Simulation summary

| Crystal | Space group | System | Theory | Remark | Result |
|---|---|---|---|---|---|
| Ag-Al compound Ag3Al5 | No. 115 | Zn-for-Ag substitution (Zn_Ag) (next to 4 Ag and 8 Al), on 1 of 12 sublattice sites | HSE06 | doubtful | density of states within about 0.4 eV of the Fermi level 0.323 states/eV per atom |
| Ti-Ta-Nb-Co compound TiTa2NbCo8 | No. 8 | Hf-for-Ta substitution (Hf_Ta) (next to 12 Co, 3 Ta and 1 Ti), on 1 of 6 sublattice sites | PBEsol | doubtful: it relaxed to a cell whose proportions differ from the given one's by over 8% | density of states within about 0.4 eV of the Fermi level 1.396 states/eV per atom; spin polarisation near the Fermi level -7.59 %; net spin moment of the cell 5.128 μB; largest spin moment on one atom 0.315 μB |
| Ti5Rh3 | P4/mmm | - | r2SCAN-L | - | density of states within about 0.4 eV of the Fermi level 0.831 states/eV per atom |
| hafnium zirconium molybdenum germanide HfZrMoGe2 | No. 65 | - | SCAN | - | density of states within about 0.4 eV of the Fermi level 0.328 states/eV per atom |